DFT results

Hf3Ti5Zn2 [Amm2] | DFT-r2SCAN | ρ_calc 8.283 g cm⁻³ | avg. NN distance rNN 2.853 Å | unit-cell parameter a 4.318 Å | lattice constant b 4.308 Å | c 19.52 Å | mean interatomic distance between titanium and its 12 nearest neighbouring atoms 2.976 Å
GePt10Sc2Si [I4/mmm, no. 139] | DFT-r2SCAN | ρ_calc 16.00 g cm⁻³ | avg. NN distance rNN 2.570 Å | unit-cell parameter a 5.612 Å | c 14.12 Å | mean interatomic distance between silicon and its 8 nearest neighbouring atoms 2.472 Å | mean interatomic distance between germanium and its 8 nearest neighbouring atoms 2.504 Å
Mg2O8Sn3 [C2/m, no. 12] | DFT-HSE06 | ρ_calc 5.477 g cm⁻³ | avg. NN distance rNN 2.032 Å | unit-cell parameter a 10.03 Å | lattice constant b 6.121 Å | c 5.350 Å | conventional unit cell angle β 100.5 degrees
CdHgSe4Zn2 [Pm, no. 6] | DFT-PBEsol | ρ_calc 6.210 g cm⁻³ | avg. NN distance rNN 2.496 Å | unit-cell parameter a 6.858 Å | lattice constant b 4.139 Å | c 7.157 Å | conventional unit cell angle β 90.01 degrees
BrCs2Fe2I5 [Cm, no. 8] | DFT-PBEsol | ρ_calc 4.539 g cm⁻³ | avg. NN distance rNN 2.783 Å | unit-cell parameter a 13.06 Å | lattice constant b 9.419 Å | c 6.529 Å | conventional unit cell angle β 96.04 degrees
Cs2RuF2I3Br [Fmm2] | DFT-HSE06 | ρ_calc 4.027 g cm⁻³ | avg. NN distance rNN 2.679 Å | unit-cell parameter a 10.75 Å | lattice constant b 11.28 Å | c 11.77 Å | mean nearest-neighbor distance dNN(Br) 2.529 Å
Ge6SSe3Sn2Te4 [Pm, no. 6] | DFT-PBEsol | ρ_calc 6.064 g cm⁻³ | avg. NN distance rNN 2.779 Å | unit-cell parameter a 7.095 Å | lattice constant b 4.094 Å | c 13.90 Å | conventional unit cell angle β 99.80 degrees
Ir6NiRu [Cmmm, no. 65] | DFT-r2SCAN | ρ_calc 19.75 g cm⁻³ | avg. NN distance rNN 2.685 Å | mean interatomic distance between nickel and its 12 nearest neighbouring atoms 2.690 Å | mean interatomic distance between ruthenium and its 12 nearest neighbouring atoms 2.694 Å
La8OPd2S3Se2 [C2/m, no. 12] | DFT-PBEsol | ρ_calc 6.675 g cm⁻³ | avg. NN distance rNN 2.833 Å | unit-cell parameter a 14.35 Å | lattice constant b 8.107 Å | c 8.315 Å | conventional unit cell angle β 124.9 degrees
AlInSc4Se2 [P2/m, no. 10] | DFT-r2SCAN | ρ_calc 4.556 g cm⁻³ | avg. NN distance rNN 2.760 Å | mean interatomic distance between indium and its 6 nearest neighbouring atoms 2.971 Å | mean interatomic distance between aluminum and its 6 nearest neighbouring atoms 2.938 Å
FeMoV2 [Pmma, no. 51] | DFT-r2SCAN (remark: doubtful) | ρ_calc 7.829 g cm⁻³ | avg. NN distance rNN 2.551 Å | unit-cell parameter a 4.227 Å | lattice constant b 3.030 Å | c 8.402 Å | mean interatomic distance between iron and its 14 nearest neighbouring atoms 2.747 Å
Pd3Ti2V4 [Fmm2, no. 42] | DFT-r2SCAN | ρ_calc 7.830 g cm⁻³ | avg. NN distance rNN 2.573 Å | unit-cell parameter a 4.358 Å | lattice constant b 13.06 Å | c 9.219 Å | mean interatomic distance between titanium and its 14 nearest neighbouring atoms 2.846 Å
Ti8Al2CN3O2 [Cm] | DFT-r2SCAN | ρ_calc 4.718 g cm⁻³ | avg. NN distance rNN 2.182 Å | unit-cell parameter a 24.31 Å | lattice constant b 2.990 Å | c 5.183 Å | conventional unit cell angle β 102.3 degrees
F4InK3 [R3m, no. 160] | DFT-r2SCAN | ρ_calc 3.247 g cm⁻³ | avg. NN distance rNN 2.468 Å | unit-cell parameter a 7.695 Å | c 9.218 Å | mean interatomic distance between potassium and its 6 nearest neighbouring atoms 2.737 Å
AgCu4Pd2 [Cm, no. 8] | DFT-r2SCAN | ρ_calc 10.19 g cm⁻³ | avg. NN distance rNN 2.607 Å | unit-cell parameter a 8.577 Å | lattice constant b 3.654 Å | c 6.032 Å | conventional unit cell angle β 97.44 degrees
ZnHg3Ge2Te8 [C2] | DFT-PBEsol | ρ_calc 6.997 g cm⁻³ | avg. NN distance rNN 2.665 Å | unit-cell parameter a 8.494 Å | lattice constant b 12.05 Å | c 8.504 Å | conventional unit cell angle β 90.08 degrees
BaMg2O7Ti2 [Cmm2, no. 35] | DFT-HSE06 | ρ_calc 4.703 g cm⁻³ | avg. NN distance rNN 1.979 Å | unit-cell parameter a 5.820 Å | lattice constant b 16.39 Å | c 5.829 Å | mean nearest-neighbor distance dNN(Ba) 2.743 Å
Ba3CoCu2La6 [P-31m, no. 162] | DFT-PBEsol | ρ_calc 5.497 g cm⁻³ | avg. NN distance rNN 3.085 Å | unit-cell parameter a 7.248 Å | c 9.505 Å | mean interatomic distance between cobalt and its 6 nearest neighbouring atoms 2.719 Å | mean interatomic distance between copper and its 6 nearest neighbouring atoms 2.900 Å
BiS2Sb3Se4 [Pm, no. 6] | r²SCAN+D3(BJ) | ρ_calc 5.879 g cm⁻³ | avg. NN distance rNN 2.703 Å | unit-cell parameter a 7.052 Å | lattice constant b 3.999 Å | c 9.841 Å | conventional unit cell angle β 103.8 degrees
ZrSOI2 [P-1] | HSE06+D3 | ρ_calc 4.468 g cm⁻³ | avg. NN distance rNN 2.284 Å | unit-cell parameter a 6.954 Å | lattice constant b 6.992 Å | c 7.598 Å | mean nearest-neighbor distance dNN(S) 1.697 Å
BaCuOS [Pmmm, no. 47] | DFT-r2SCAN | ρ_calc 5.135 g cm⁻³ | avg. NN distance rNN 2.401 Å | mean interatomic distance between oxygen and its 2 nearest neighbouring atoms 2.218 Å | mean interatomic distance between sulfur and its 2 nearest neighbouring atoms 2.185 Å
Al2InSe3 [C2/m, no. 12] | HSE06+D3 | ρ_calc 4.138 g cm⁻³ | avg. NN distance rNN 2.462 Å | unit-cell parameter a 17.33 Å | lattice constant b 3.823 Å | c 10.28 Å | conventional unit cell angle β 106.9 degrees
Cu2LuO4 [I4_1/a, no. 88] | DFT-r2SCAN | ρ_calc 8.222 g cm⁻³ | avg. NN distance rNN 1.940 Å | unit-cell parameter a 5.576 Å | c 9.510 Å | mean interatomic distance between lutetium and its 8 nearest neighbouring atoms 2.335 Å
GaInLa6Mn2S14 [P3, no. 143] | DFT-HSE06 (remark: not the ground state) | ρ_calc 4.636 g cm⁻³ | avg. NN distance rNN 2.554 Å | unit-cell parameter a 10.21 Å | c 6.256 Å | mean interatomic distance between gallium and its 4 nearest neighbouring atoms 2.281 Å | mean interatomic distance between indium and its 4 nearest neighbouring atoms 2.440 Å